First-principles data

| compound | symmetry | case | functional | remark | result | lab value |
|---|---|---|---|---|---|---|
| K₂AuAgO₄ | #38 | - | HSEsol | - | theoretical smallest direct gap 2.827 eV | - |
| CoAsS | Pmn21 | Se substituting for S, 1 in 8 | DFT (r2SCAN) | - | density of states within about 0.4 eV of the Fermi level 0.091 states/eV per atom | - |
| Rb5Cl4I | C2/m | - | hybrid DFT (HSE06) | - | lattice constant a 15.98 Å; lattice constant b 4.811 Å; lattice constant c 11.85 Å; density 2.913 g/cm³; mean distance to the nearest neighbour 3.327 Å; β of the conventional cell 119.4 ° | - |
| Cu₃AlGa₂Te₆ | #157 | - | DFT (r2SCAN) | - | volume 27.6 Å³ per atom | - |
| CoZnSn | #40 | - | DFT (PBEsol) | - | bulk modulus 105 GPa | - |
| Au₇In₆Sb₂ | #164 | - | DFT (PBEsol) | - | bulk modulus 81 GPa | - |
| Zr₃GeO₈ | #121 | titanium on the zirconium site (4-fold site), substitution level 1/6 | DFT (PBEsol) | - | substitution energy 1.39 eV | - |
| (100) RbLi₂F₃ surface | #71 | 9.6 Å thin film | r2SCAN+SOC | - | ionization potential 7.17 eV | - |
| D03 Fe₃Ga | - | - | DFT-LDA | - | density of states within about 0.4 eV of the Fermi level 1.092 states/eV per atom; spin polarisation near the Fermi level -6.54 %; largest spin moment on one atom 2.309 μB | ordered moment 1.5 μB (for Fe, 298 K, site A) |
| Ti2FeIn | P4/mmm | - | DFT (r2SCAN) | - | volume 15.9 Å³ per atom | - |
| α-magnesium dichloride | - | sheet, 4 ML | PBEsol+D3 | - | cleavage energy 0.21 J/m² | - |
| ZrTiSe3Te | Pm | - | HSE06+D3(BJ) | - | density of states within about 0.4 eV of the Fermi level 0.180 states/eV per atom | - |
| AuCuInSn3 | P3m1 | Ga substituting for Sn (site 4 of 6), 1 in 18 | DFT (r2SCAN) | - | lattice constant a 4.402 Å; lattice constant c 16.54 Å; mean distance from the doped site to its 3 nearest neighbours 2.604 Å; change in volume per atom -1.153 % | - |
| SrAg₂Te₂ | #164 | - | DFT (PBEsol) | - | volume 28.0 Å³ per atom | - |
| ZrTiAs2 | P63mc | Mn substituting for Ti, 1 in 8 | r2SCAN+rVV10 | doubtful: it includes the strain energy of another functional's geometry | substitution energy 1.52 eV | - |
| Y₂ZrRh₃ | #164 | strontium on the yttrium site, substitution level 1/12 | hybrid DFT (HSE06) | - | substitution energy 1.72 eV | - |
| (100) Ni₂AuZn surface | #119 | 5.6 Å thin film | DFT (PBEsol) | - | theoretical band gap 0.00 eV | - |
| NbSiSe | P4/nmm | Zn substituting for Si, 1 in 8 | r2SCAN+D3(BJ)-ATM | - | density of states within about 0.4 eV of the Fermi level 0.385 states/eV per atom | - |
| La₅Ag₂Sb | #140 | neutral lanthanum vacancy (12-fold site), 32-atom supercell, referenced to the pure elements | PET-OMat-S (machine-learned potential) | - | defect formation energy 1.10 eV | - |
| NiN₂S₂ | #12 | - | r2SCAN+rVV10 | - | energy of formation -0.25 eV per atom | - |
| (100) BaPd₂Sn₂ surface | #129 | 9.5 Å thin film | HISS+SOC | doubtful: it includes the strain energy of another functional's geometry | surface energy 0.78 J/m² | - |
| Ni4Cu3 | I4/mmm | (100) surface, 6.2 Å film | DFT (PBEsol) | - | density of states within about 0.2 eV of the Fermi level 1.279 states/eV per atom; spin polarisation near the Fermi level -68.31 %; largest spin moment on one atom 0.661 μB | - |
| Cu3Au-type Mn₃Ge | - | tin on the manganese site, substitution level 1/24 | PET-OMat-S (machine-learned potential) | - | substitution energy 1.66 eV | - |
| Co₂Pd₃Ni | #156 | - | hybrid DFT (HSE06) | - | density of states within about 0.2 eV of the Fermi level 0.473 states/eV per atom; spin polarisation near the Fermi level -40.39 %; largest spin moment on one atom 2.303 μB | - |